Simulation summary

Task: estimate the r2SCAN result for CaAgSb in P-62m.
Answer: magnetic moment 0.00 μ_B/atom

Task: estimate the r2SCAN result for LaCdIn in P-62m.
Answer: magnetic moment 0.00 μ_B/atom

Q: What does r2SCAN give for MoSc2Tc7Zr2 in Cm?
A: The magnetic moment is 0.00 μ_B/atom.

Task: estimate the r2SCAN+rVV10 result for Ba2InTaO6 in Fm-3m.
Answer: magnetic moment 0.00 μ_B/atom